DFT results

At the DFT (LDA) level, YGaO3 (space group R3c) (remark: doubtful: it includes the strain energy of another functional's geometry) shows a ΔE_mix vs. R-3c Y2O3 and R-3c Ga2O3 of -3.963 meV per atom.
According to DFT-r2SCAN, Y3GaO6 (space group R3) (remark: doubtful: it includes the strain energy of another functional's geometry) has a ΔE_mix vs. R-3c Y2O3 and R-3c Ga2O3 of 57.80 meV per atom.